Calculated properties

Compound; Case; Method; Result
TS2 of the aqueous Si(OH)₃-OSiH₃ + H2O reaction assisted by H₃PO₄ (Si–O cleavage, cluster model of SiO₂); "3 further explicit waters, etchant at 1 mol/L, associative path; at this point: H transfer"; ωB97M-V/SMD//B3LYP-D4; "bond order (Wiberg) of the Si–O linkage to the departing fragment 0.55; net atomic charge of the silicon centre from intrinsic atomic orbitals 1.87 e; q_IAO(leaving O) -1.01 e"
the second intermediate in the aqueous cleavage of the Si-O bond of Si(CH2SiH3)(OH)2-OSiH3 (a cluster model of a low-k film or a silane's monolayer) by HF; "3 further explicit waters, etchant at 1 mol/L, associative path; at this point: adduct"; ωB97M-V/SMD//B3LYP-D4; "bond order (Wiberg) of the Si–O linkage to the departing fragment 0.33; net atomic charge of the silicon centre from intrinsic atomic orbitals 1.83 e; q_IAO(leaving O) -0.85 e; Si-F WBO (newly formed bond) 0.52"